DFT results

Pd6Si2Ge [P-6]; AM05; theoretical bandgap energy 0.00 eV